{"formula": "Hf4BN3", "sg": "Pm-3m", "case": "neutral N interstitial, 32-atom cell", "xc": "r2SCAN", "largest displacement of a host atom [Å]": 0.271}
{"formula": "HgBiAs", "sg": "P3m1", "xc": "PET-OMat-S (machine-learned potential)", "remark": "doubtful: it relaxed to a cell whose proportions differ from the given one's by over 8%; without LO-TO splitting", "highest phonon wavenumber at q = 0 (without LO–TO splitting) [cm⁻¹]": 157}
{"formula": "ordered Sn0.5Ge0.5SSe", "sg": "P2_1/m", "xc": "HSE06", "theoretical VBM–CBM gap [eV]": 1.08}
{"formula": "Ga7AlP8", "sg": "Pm", "case": "neutral P vacancy (site 3 of 6), 32-atom cell", "xc": "r2SCAN", "average outward relaxation of the first-neighbor shell around the defect [Å]": -0.144, "largest displacement of a host atom [Å]": 0.576}